clean Ru(0001), surface Ru atom (bonded to H and 9 Ru, and to Si of the adsorbate; 0.1 Å above the adsorbate-free surface's top heavy atom; one of 2 alike) beside the adsorbed product of the step SiH3(NiPr2) → SiH3* + NiPr2*, adsorbate coverage of 0.99 per nm² by r2SCAN ΔSCF on r2SCAN+rVV10 geometries (remark: its lab check passed, but had no case like this; the product may have lower forms) => Ru 3d5/2 binding energy (referenced to the Fermi level, calibrated to one measured line) 279.81 eV, XPS chemical shift of Ru 3d5/2 from the substrate component -0.19 eV, Ru 3d5/2 core-level shift excluding final-state screening, relative to the same line of the substrate -0.25 eV, final-state contribution to the Ru 3d5/2 core-level shift relative to the substrate peak 0.06 eV